Computed values

DFT (r2SCAN) predicts that ordered AgTa0.5Nb0.5O3 (space group R32) ((2,2) superlattice) has a mass density of 8.011 g/cc, a mean nearest-neighbor separation of 2.080 Å, a lattice constant a of 5.522 Å, a unit cell dimension c of 27.58 Å, a mean nearest-neighbour (NN) distance of tantalum for a coordination number of 6 of 1.993 Å and a mean nearest-neighbour (NN) distance of niobium for a coordination number of 6 of 1.993 Å.